DFT results

Within r2SCAN meta-GGA, TiPd5 [Cmmm, no. 65] is found to have a computed Eg of 0.00 eV.
Within DD-r2SCANH with spin-orbit coupling, K3TlF4 [I4/mmm] is found to have a computed Eg of 6.79 eV.
Within DD-RSH-CAM with spin-orbit coupling, TlAlSe2 [I4/mcm] is found to have a computed Eg of 0.98 eV.
Within r2SCAN meta-GGA, Ba2Cu3Ag [P-3m1] is found to have a computed Eg of 0.00 eV.
Within r2SCAN meta-GGA, NiGaAl [F-43m, no. 216] is found to have a computed Eg of 0.00 eV.
AgPaO3 [R-3c, no. 167] was studied in HSE06 hybrid DFT, where its computed Eg equals 3.86 eV.
Within r2SCAN meta-GGA, Au2Sn [Cmcm, no. 63] is found to have a computed Eg of 0.00 eV.
Ca3La3(BO3)5 [P63mc, no. 186] was studied in r2SCAN meta-GGA, where its computed Eg equals 4.98 eV.